Calculated properties

r2SCAN+rVV10 run on VSe₂ (vanadium(IV) selenide) (space group Fmm2, No. 42) finished: mean electron mass = 1.30 electron masses